Calculated properties

[PBEsol] Cr2Mn [Cmcm, #63], under biaxial strain of +1.6% in the (010) plane, other dimensions fixed: lowest optical phonon at the zone centre (negative if imaginary) = 112.6 cm⁻¹
[HSE06] CaAgAs [I4/mmm, #139]: lowest optical phonon at the zone centre (negative if imaginary) = 71.76 cm⁻¹